Crystal & Symmetry & System & Method & Remark & Energy relative to the R-3m order with 40% unlike pairs [meV/atom] \\
\hline
GeBi2Te4 & No. 160 & ordering with R3m symmetry, 20% of pairs unlike & PET-MAD-S 1.6 (machine-learned potential) & doubtful: it includes the strain energy of another functional's geometry & 15.12 \\
Ca4As2ClI & R3m & R3m order with 20% unlike pairs & GGA-PBEsol & - & 165.6 \\